Simulation summary

monoclinic Sr$_3$Mg$_3$N$_4$ (P2/m), neutral H interstitial defect (H$_{\mathrm{i}}$), 30-atom cell, from the pure elements by DFT-r2SCAN (remark: doubtful: it includes the strain energy of another functional's geometry) -> E$_f$ -0.51 eV
monoclinic scandium tantalate (ScTaO$_4$) (Pc), neutral Ta vacancy defect (VTa), 24-atom cell, from the pure elements by DFT-PBEsol -> E$_f$ 14.11 eV